First-principles data

Crystal	Symmetry	System	Theory	Remark	Result
SiH3N(CH3)2* → N(CH3)2* + SiH3* on silicon-terminated C54-TiSi2(111) with 5.9 preadsorbed I/nm²	-	1.36 nm² cell	harmonic transition-state theory on optB88-vdW//rev-vdW-DF2	the same calculation in rev-vdW-DF2 missed its lab check on clean surfaces' barriers; an adsorbed state may be short-lived; the layer has a lower arrangement that the search missed; the surface itself rearranges; may be too fast, as any rise to the separated fragments isn't counted	log10 k_fwd (s⁻¹) at 200 °C 1.3; log10 k_fwd (s⁻¹) at 300 °C 2.7; log10 k_fwd (s⁻¹) at 400 °C 3.7
gaseous CoCp(PMe3)⁺	-	quartet, cation of: (cyclopentadienyl)(trimethylphosphine)cobalt	ωB97M-V//ωB97X-D3(BJ)	the doublet is spin-contaminated, so the true gap may differ much	E_el(doublet) − E_el(quartet) 0.48 eV
2H-WS2	P63/mmc	Cl on S's site next to Ta on W's site, 2H polytype, at the measured lattice, charge 0, atom: Cl with 2 W at 2.47 Å, 1 Ta at 2.50 Å and 4 S at 3.14 to 3.17 Å, part of the defect	r2SCAN meta-GGA	-	ground-state partial charge on chlorine from Bader analysis -0.54 e
indium zinc oxide (amorphous, 1 In per 3 Zn)	-	O atom (bonded to 2 In and 1 Zn; to 2 In and 2 Zn without the defect; 2.19 Å from the defect) at an O vacancy (charge +2; the missing O was bonded to 2 In and 2 Zn; nearest metals In at 2.4 Å, In at 2.5 Å, Zn at 2.5 Å, Zn at 2.9 Å and Zn at 2.9 Å)	HSE06 on r²SCAN geometries	such values missed their lab check; a learned potential made the glass	¹⁷O quadrupole coupling C_Q (eQV_zz/h) 5.15 MHz
wurtzite gallium nitride	P63mc, #186	Cd-O pair (Cd_Ga–O_N), charge 0, atom: N with 3 Ga at 1.89 to 1.90 Å and 1 Cd at 2.16 Å, 2.2 Å from the defect	r²SCAN ΔSCF	such values missed their lab check	change in nitrogen 1s binding energy from its perfect-crystal value -0.59 eV; N 1s BE shift due to initial-state effects, relative to the perfect lattice -0.55 eV; final-state contribution to the N 1s core-level shift relative to the perfect crystal -0.04 eV
step in which adsorbed NH3 and adsorbed O react to give adsorbed NH2 and adsorbed OH on Ir(100)	-	-	r²SCAN+rVV10//rev-vdW-DF2	not checked against measurements	reaction energy with each species adsorbed separately -0.47 eV
zinc blende indium phosphide	F-43m, #216	substitutional Co on the In site (Co_In), charge -1, 3 unpaired electrons	r²SCAN + T-matrix	not checked against measurements; the defect's scattering is probably a little low; a charged defect's resonance can depend on the cell's size; leaves out scattering by the defect's spin or reorientation	lowest resonance frequency in phonon scattering from the phase shifts, including broad resonances 3.0 THz
the aqueous cleavage of the Si-F bond of Si(OH)3-F by acid hydrolysis with H3O⁺	-	2 further explicit waters, etchant at 1 mol/L, associative path	ωB97M-V/SMD//B3LYP-D4	this method missed its lab check; probably too high, as the hydronium must stay beside the bond	in vacuo electronic energy contribution to the free energy of activation at 25 °C -8.7 kJ mol⁻¹; continuum solvation term of the activation Gibbs energy ΔG‡ at 25 °C 54.8 kJ mol⁻¹; ΔZPE‡ at 25 °C -3.6 kJ mol⁻¹; ΔH_therm contribution to ΔG‡(25 °C) 0.2 kJ mol⁻¹; ΔG‡ − ΔH‡ at 25 °C (entropic term, −TΔS‡) 45.0 kJ mol⁻¹
gaseous LaH(OEt)2	-	name: diethoxohydridolanthanum	binary-encounter-Bethe (BEB) theory on Hartree-Fock orbitals with an ωB97M-V threshold	not checked against measurements	Maxwellian-averaged ionization rate coefficient at an electron temperature of 2 eV 7.7e-16 m³/s; Maxwellian-averaged ionization rate coefficient at an electron temperature of 3 eV 5e-15 m³/s; Maxwellian-averaged ionization rate coefficient at an electron temperature of 5 eV 2.9e-14 m³/s; Maxwellian-averaged ionization rate coefficient at an electron temperature of 10 eV 1.4e-13 m³/s
aqueous conversion of [Ta(C6H5O3)(OH)4] (distorted octahedral, singlet, ligand bound by 1 carbonyl O and 1 phenolic O) to [Ta(C6H5O3)(OH)4(H2O)] (octahedral, singlet, ligand bound by 1 phenolic O)	-	balanced by liquid water; ligand, in any protonation state: maltolate	r²SCAN-D4/SMD//B3LYP-D4 with no outer waters	not checked against measurements	ΔG°(25 °C) 25.3 kJ mol⁻¹
a vacancy of O at the 180° domain wall on (100) in polar orthorhombic (Pca21) HfO2	-	with the tetragonal pattern kept and the polar layers in register, charge +1, defect at (0.25, 0.75, 0.25) of the non-polar parent's cell, 3-fold O site, one defect per 51 Å² of wall	LDA on r²SCAN+rVV10 geometries	not checked against measurements; uncorrected for its images' field, which can attract the wall	absolute domain-to-domain energy difference of the defect 0.003 eV
zinc blende gallium arsenide	F-43m, #216	C-Si pair (C_As–Si_Ga), charge 0, C3v symmetry, local vibrational mode: the 3rd highest of 4, 2-fold degenerate	RPBE at r²SCAN's lattice	-	harmonic mode frequency ω (64-site supercell, Brillouin zone sampled at one point) 349 cm⁻¹
clean (100) surface of TiN	-	O atom (in CH3O; bonded to C, and to Ti of the surface) of the adsorbed product of the step MeOH → OMe* + H* (MeOH dissociates at a bond to H), coverage 0.86 per nm²	r²SCAN ΔSCF on r²SCAN+rVV10 geometries	not checked against measurements; the program warned about the relaxation's electronic state; the product may have lower forms	core-level O 1s binding-energy shift (relative to O bonded to H and C in gaseous MeOH, after adding the adsorbate-free surface's work function) -5.20 eV; initial-state part of the O 1s shift (relative to O bonded to H and C in gaseous MeOH, after adding the adsorbate-free surface's work function) -1.16 eV; final-state (screening) part of the O 1s shift (relative to O bonded to H and C in gaseous MeOH, after adding the adsorbate-free surface's work function) -4.04 eV
aluminum arsenide	F-43m, #216	under a constant hydrostatic pressure of 4 GPa, in tension along [100], other stresses relaxed, stress and strain counted from the hydrostatic state	RPBE	past the first instability in r2SCAN	true stress at 27.5% tensile strain 23.4 GPa; true stress at 30% tensile strain 23.9 GPa; true stress at 32.5% tensile strain 23.6 GPa; true stress at 35% tensile strain 21.2 GPa
interstitial O in a stack of amorphous HfO2 and amorphous SiO2 between TiN(001) electrodes with 1.7 more O per nm²	-	10.9 Å from the electrode's outer plane at interface 2 (with the amorphous SiO2) and 0.1 Å from the boundary between the oxides, in the amorphous HfO2, 8.6×10¹³ per cm²	r2SCAN meta-GGA	one site in one model; the defect moves or rebonds away from this site; includes a wider rearrangement of the stack; a lone defect's would differ; only one void was searched; not checked against measurements	E_f at the electrode's E_F (O2 molecule reference) -4.11 eV
calcium fluoride	Fm-3m, #225	Na-Na pair (Na_Ca–Na_Ca), in its lowest form at each charge	r2SCAN meta-GGA	the spin is unsure; not checked against measurements	relaxation volume in charge state +1 with the Fermi level at the valence band maximum 5.3 Å^3; relaxation volume in charge state +1 with the Fermi level at the conduction band minimum 16.1 Å^3